Calculated properties

| Crystal | Space group | Method | ΔHf [eV/atom] |
|---|---|---|---|
| monoclinic Al2As2GaInSb2 | #6 | LDA | -0.2 |